Crystal  Case  Functional  E_vac(modified) − E_vac(unmodified), each relative to the potential deep in the slab [eV]
GaN(10-10), with one NH2 on each top Ga and one H on each top N, after adsorbing 4.1 HF per nm²  0.99 nm² cell  rev-vdW-DF2//r²SCAN+rVV10  -0.20